DFT results

reaction Ru(cyclo[C(C(CH3)2)CHCHC(CH3)CHCH])(tmm)* → Ru(tmm)* + cyclo[C(C(CH3)2)CHCHC(CH3)CHCH]* on Ru(0001), tmm: trimethylenemethane; harmonic transition-state theory on rev-vdW-DF2 (remark: this method missed its lab check on barriers); log10 of the forward rate constant in s⁻¹ at 200 °C 4.0; log10 of the forward rate constant in s⁻¹ at 300 °C 5.4; log10 of the forward rate constant in s⁻¹ at 400 °C 6.4; common logarithm of the rate constant of the back reaction in s⁻¹ per site, at 300 °C and unit coverages 0.8
the reaction Mo(N(CH3)2)2* → Mo(N(CH3)2)* + N(CH3)2* on Mo(110); harmonic transition-state theory on RPBE//rev-vdW-DF2; log10 of the forward rate constant in s⁻¹ at 200 °C 2.4; log10 of the forward rate constant in s⁻¹ at 300 °C 4.3; log10 of the forward rate constant in s⁻¹ at 400 °C 5.6; common logarithm of the rate constant of the back reaction in s⁻¹ per site, at 300 °C and unit coverages 9.0
the reaction Pt(MeCp)* → Pt(cyclo[C(CH2)CHCHCHCH])* + H* on Si-terminated PtSi(011) (axes b < a < c); harmonic transition-state theory on rev-vdW-DF2 (remark: this method missed its lab check on barriers); log10 of the forward rate constant in s⁻¹ at 200 °C 7.5; log10 of the forward rate constant in s⁻¹ at 300 °C 8.3; log10 of the forward rate constant in s⁻¹ at 400 °C 8.9; common logarithm of the rate constant of the back reaction in s⁻¹ per site, at 300 °C and unit coverages 0.7
Al(C2H5)(CH3)(ads) → Al(C2H5)(ads) + CH3(ads) on Al3Ta(110) with Al termination; harmonic transition-state theory on optB88-vdW//rev-vdW-DF2 (remark: the same calculation in rev-vdW-DF2 missed its lab check on barriers; the saddle has no imaginary mode on a rigid slab); log10 of the forward rate constant in s⁻¹ at 200 °C 8.0; log10 of the forward rate constant in s⁻¹ at 300 °C 8.7; log10 of the forward rate constant in s⁻¹ at 400 °C 9.2; common logarithm of the rate constant of the back reaction in s⁻¹ per site, at 300 °C and unit coverages 10.6
reaction RhO(chd)* → Rh(chd)* + O* on Rh(211), chd: 1,3-cyclohexadiene; harmonic transition-state theory on optB88-vdW//rev-vdW-DF2 (remark: the same calculation in rev-vdW-DF2 missed its lab check on barriers); log10 of the forward rate constant in s⁻¹ at 200 °C 11.5; log10 of the forward rate constant in s⁻¹ at 300 °C 11.7; log10 of the forward rate constant in s⁻¹ at 400 °C 11.9; common logarithm of the rate constant of the back reaction in s⁻¹ per site, at 300 °C and unit coverages 8.3
*CH3NCH2 → *CH3NCH + *H on Mo3Si(110) (Si-terminated); harmonic transition-state theory on r2SCAN+rVV10//rev-vdW-DF2 (remark: the same calculation in rev-vdW-DF2 missed its lab check on barriers); log10 of the forward rate constant in s⁻¹ at 200 °C 6.3; log10 of the forward rate constant in s⁻¹ at 300 °C 7.6; log10 of the forward rate constant in s⁻¹ at 400 °C 8.5; common logarithm of the rate constant of the back reaction in s⁻¹ per site, at 300 °C and unit coverages 9.6; log10 of the probability of reaction per surface impingement from the gas at 300 °C 0.0
reaction Mo((CH3)3CNH)((CH3)3CN)(NH3)* → Mo((CH3)3CN)2(NH3)* + H* on Mo/N-terminated β-Mo2N(001); harmonic transition-state theory on r2SCAN+rVV10//rev-vdW-DF2 (remark: the same calculation in rev-vdW-DF2 missed its lab check on barriers; the program warned about an electronic state; the barrier may be too low, as DFT didn't follow the whole path); log10 of the forward rate constant in s⁻¹ at 200 °C 3.9; log10 of the forward rate constant in s⁻¹ at 300 °C 5.5; log10 of the forward rate constant in s⁻¹ at 400 °C 6.7; common logarithm of the rate constant of the back reaction in s⁻¹ per site, at 300 °C and unit coverages 2.2
surface reaction HfCl3_ads → HfCl2_ads + Cl_ads on HfN(100), Hf/N termination; harmonic transition-state theory on r2SCAN+rVV10//rev-vdW-DF2 (remark: the same calculation in rev-vdW-DF2 missed its lab check on barriers; the program warned about an electronic state); log10 of the forward rate constant in s⁻¹ at 200 °C 7.7; log10 of the forward rate constant in s⁻¹ at 300 °C 8.6; log10 of the forward rate constant in s⁻¹ at 400 °C 9.2; common logarithm of the rate constant of the back reaction in s⁻¹ per site, at 300 °C and unit coverages 7.1
reaction Ni(EtCp)* → Ni* + (EtCp)* on Si-terminated NiSi2(111); harmonic transition-state theory on RPBE//rev-vdW-DF2; log10 of the forward rate constant in s⁻¹ at 200 °C 5.9; log10 of the forward rate constant in s⁻¹ at 300 °C 7.2; log10 of the forward rate constant in s⁻¹ at 400 °C 8.0; common logarithm of the rate constant of the back reaction in s⁻¹ per site, at 300 °C and unit coverages 8.2
splitting of Al(CH3)ClI* into AlClI* + CH3* on the mixed aluminum/scandium-terminated Al3Sc(111) surface; harmonic transition-state theory on rev-vdW-DF2 (remark: this method missed its lab check on barriers); log10 of the forward rate constant in s⁻¹ at 200 °C 1.7; log10 of the forward rate constant in s⁻¹ at 300 °C 3.5; log10 of the forward rate constant in s⁻¹ at 400 °C 4.8; common logarithm of the rate constant of the back reaction in s⁻¹ per site, at 300 °C and unit coverages 7.9; log10 of the probability of reaction per surface impingement from the gas at 300 °C 0.0
the reaction Mo(N(CH3)2)4* → Mo(CH3NCH2)(N(CH3)2)3* + H* on Si-terminated tetragonal MoSi2(112) precovered with 15.7 Si per nm², 1.65 nm² cell; harmonic transition-state theory on RPBE//rev-vdW-DF2 (remark: the surface itself rearranges; the layer rearranges into a lower form than its reference; an adsorbed state may be short-lived; the barrier may be too high, as the path starts above the reactants' lowest state; the search may have missed a lower arrangement of the layer; the layer is metastable; may be too fast, as any rise to the separated fragments isn't counted); log10 of the forward rate constant in s⁻¹ at 200 °C 1.2; log10 of the forward rate constant in s⁻¹ at 300 °C 3.2; log10 of the forward rate constant in s⁻¹ at 400 °C 4.7
elementary step AlCl2* + * → AlCl* + Cl* on Ir(111); harmonic transition-state theory on rev-vdW-DF2 (remark: this method missed its lab check on barriers); log10 of the forward rate constant in s⁻¹ at 200 °C 9.0; log10 of the forward rate constant in s⁻¹ at 300 °C 9.7; log10 of the forward rate constant in s⁻¹ at 400 °C 10.2; common logarithm of the rate constant of the back reaction in s⁻¹ per site, at 300 °C and unit coverages 10.1
the reaction OSiO* → SiO* + O* on Al/Co-terminated CoAl(110); harmonic transition-state theory on rev-vdW-DF2 (remark: this method missed its lab check on barriers); log10 of the forward rate constant in s⁻¹ at 200 °C 8.2; log10 of the forward rate constant in s⁻¹ at 300 °C 9.0; log10 of the forward rate constant in s⁻¹ at 400 °C 9.6; common logarithm of the rate constant of the back reaction in s⁻¹ per site, at 300 °C and unit coverages 10.2
reaction cyclo[C(C)CCHCHCH]* → cyclo[CCCHCHCH]* + C* on Al/Ni-terminated NiAl(110); harmonic transition-state theory on optB88-vdW//rev-vdW-DF2 (remark: the same calculation in rev-vdW-DF2 missed its lab check on barriers); log10 of the forward rate constant in s⁻¹ at 200 °C 3.7; log10 of the forward rate constant in s⁻¹ at 300 °C 5.4; log10 of the forward rate constant in s⁻¹ at 400 °C 6.5; common logarithm of the rate constant of the back reaction in s⁻¹ per site, at 300 °C and unit coverages 6.1
the reaction NH* → H* + N* on Ni/Si-terminated NiSi(111); harmonic transition-state theory on RPBE//rev-vdW-DF2; log10 of the forward rate constant in s⁻¹ at 200 °C -1.1; log10 of the forward rate constant in s⁻¹ at 300 °C 1.4; log10 of the forward rate constant in s⁻¹ at 400 °C 3.1; common logarithm of the rate constant of the back reaction in s⁻¹ per site, at 300 °C and unit coverages 2.3
reaction Co(cyclo[CCHCHCHCH])* → Co* + cyclo[CCHCHCHCH]* on Co/Si-terminated CoSi(100) precovered with 15.4 Si per nm², supercell area of 1.17 nm²; harmonic transition-state theory on RPBE//rev-vdW-DF2 (remark: the surface itself rearranges; the barrier may be too high, as the path starts above the reactants' lowest state; the saddle has no imaginary mode on a rigid slab); log10 of the forward rate constant in s⁻¹ at 200 °C -8.1; log10 of the forward rate constant in s⁻¹ at 300 °C -4.5; log10 of the forward rate constant in s⁻¹ at 400 °C -2.0
the reaction NiO(Me-amd)* → NiO* + Me-amd* on Ni(111), Me-amd: N,N'-dimethylacetamidinate; harmonic transition-state theory on optB88-vdW//rev-vdW-DF2 (remark: the same calculation in rev-vdW-DF2 missed its lab check on barriers); log10 of the forward rate constant in s⁻¹ at 200 °C 5.4; log10 of the forward rate constant in s⁻¹ at 300 °C 6.9; log10 of the forward rate constant in s⁻¹ at 400 °C 7.9; common logarithm of the rate constant of the back reaction in s⁻¹ per site, at 300 °C and unit coverages 11.2
reaction Ti(N(CH3)2)2(NH3)* → Ti(N(CH3)2)2* + NH3* on N/Ti-terminated TiN(100); harmonic transition-state theory on rev-vdW-DF2 (remark: this method missed its lab check on barriers); log10 of the forward rate constant in s⁻¹ at 200 °C 7.0; log10 of the forward rate constant in s⁻¹ at 300 °C 8.0; log10 of the forward rate constant in s⁻¹ at 400 °C 8.7; common logarithm of the rate constant of the back reaction in s⁻¹ per site, at 300 °C and unit coverages 7.4
reaction iPr-amd* + O* → CH3CH(CH3)NC(CH3)NC(CH3)CH3* + OH* on Cu(111), iPr-amd: N,N'-diisopropylacetamidinate; harmonic transition-state theory on optB88-vdW//rev-vdW-DF2 (remark: the same calculation in rev-vdW-DF2 missed its lab check on barriers); log10 of the forward reaction rate per site in s⁻¹ at unit coverages and 200 °C 4.5; log10 of the forward reaction rate per site in s⁻¹ at unit coverages and 300 °C 6.0; log10 of the forward reaction rate per site in s⁻¹ at unit coverages and 400 °C 7.0; common logarithm of the rate constant of the back reaction in s⁻¹ per site, at 300 °C and unit coverages 6.8
elementary step CHCHCHCHCH* + * → CHCHCHCHC* + H* on Co(0001); harmonic transition-state theory on optB88-vdW//rev-vdW-DF2 (remark: the same calculation in rev-vdW-DF2 missed its lab check on barriers); log10 of the forward rate constant in s⁻¹ at 200 °C 10.5; log10 of the forward rate constant in s⁻¹ at 300 °C 11.1; log10 of the forward rate constant in s⁻¹ at 400 °C 11.4; common logarithm of the rate constant of the back reaction in s⁻¹ per site, at 300 °C and unit coverages 8.7
the reaction Al(CH3)Br* → AlBr* + CH3* on W(110); harmonic transition-state theory on rev-vdW-DF2 (remark: this method missed its lab check on barriers; a bond is so stretched that an adsorbate may be little more than its pieces; the barrier may be far too high, as the path may not begin at the reactant's lowest pose; no saddle, as the path falls straight to the products); log10 of the forward rate constant in s⁻¹ at 200 °C 7.5; log10 of the forward rate constant in s⁻¹ at 300 °C 8.3; log10 of the forward rate constant in s⁻¹ at 400 °C 8.8